Computed values

Crystal, Space group, Case, Functional, Calculated E_g^dir [eV]
LaYP₂ (10-10), No. 166, 10.6 Å thick layer, r2SCAN meta-GGA, 0.294